Computed values

GGA-PBE predicts that CoNiSi2 (Pmc21) (-1.5% biaxial strain in the (010) plane) has an electronic density of states near the Fermi level (within about 0.2 eV) of 0.330 states/eV per atom, a total energy per atom referenced to zero strain of 5.543 meV atom⁻¹ and a mean in-plane stress σ_∥ (positive = tensile) of -5.001 GPa.

GGA-PBE predicts that Nb6GaSn (Pm-3) (remark: doubtful: the k-mesh, or the interpolation on it, may be too coarse) has an electronic density of states near the Fermi level (within about 0.2 eV) of 1.572 states/eV per atom.

optB88-vdW predicts that ordered Al0.5In0.5P (P-3m1, No. 164) has an electronic density of states near the Fermi level (within about 0.2 eV) of 0.403 states/eV per atom.

rev-vdW-DF2 gives ordered CrSe0.5Te0.5 (P4mm, No. 99) an electronic density of states near the Fermi level (within about 0.2 eV) of 0.772 states/eV per atom, a mean Fermi speed of 2.224 10⁵ m/s, an electron spin polarization in an energy window around E_F of 47.10 % and a largest on-site spin moment of 0.346 Bohr magnetons.

GGA-PBEsol gives ReNBr (P-6m2, No. 187) an electronic density of states near the Fermi level (within about 0.2 eV) of 0.642 states/eV per atom.

SCAN gives NiHgSi4 (P4/mmm, No. 123) (at p = 6 GPa) an electronic density of states near the Fermi level (within about 0.2 eV) of 0.402 states/eV per atom.

GGA-PBEsol predicts that Pd2Ge (P6_3/mmc, No. 194) (at p = 5 GPa) has an electronic density of states near the Fermi level (within about 0.2 eV) of 0.485 states/eV per atom.

GGA-PBE gives body-centered cubic molybdenum an electronic density of states near the Fermi level (within about 0.2 eV) of 0.638 states/eV per atom and a mean Fermi speed of 7.686 10⁵ m/s.

GGA-PBEsol gives Sr2RuNbO6 (I4/m, No. 87) (ε_biax = +1.5% in the (001) plane) an electronic density of states near the Fermi level (within about 0.2 eV) of 0.336 states/eV per atom, an electron spin polarization in an energy window around E_F of -69.00 %, a largest on-site spin moment of 0.747 Bohr magnetons, a total energy per atom referenced to zero strain of 5.275 meV atom⁻¹ and a mean in-plane stress σ_∥ (positive = tensile) of 4.918 GPa.

Experiment gives Ta (Im-3m) a shear modulus of 69.2 GPa (bcc), a Young's modulus of 186.2 GPa (bcc), a C11 of 267 GPa (bcc, single crystal, 298 K) and a C12 of 158 GPa (bcc, single crystal). GGA-PBEsol predicts that α-tantalum metal has an electronic density of states near the Fermi level (within about 0.2 eV) of 1.309 states/eV per atom, a mean Fermi speed of 6.097 10⁵ m/s, a G_H of 71.50 GPa, a Young's modulus (Voigt–Reuss–Hill average) of 192.4 GPa, a second-order elastic constant C11 of 288.9 GPa and a second-order elastic constant C12 of 166.8 GPa.

PBE+D3 gives CaCd2S3 (Cmmm, No. 65) an electronic density of states near the Fermi level (within about 0.2 eV) of 0.159 states/eV per atom.

DFT-LDA gives PrFe2GaSb (I4mm, No. 107) (remark: doubtful) an electronic density of states near the Fermi level (within about 0.2 eV) of 0.998 states/eV per atom.